Computed values

Calculations on Cr at the Σ11 (113)[1-10] symmetric tilt grain boundary in bcc Mo (one solute atom per 0.99 nm²) with RPBE (remark: the same calculation in r2SCAN missed its lab check) yield an impurity segregation energy from substitutional solution in bulk molybdenum, energetically most favourable site (negative if bound) of -0.71 eV.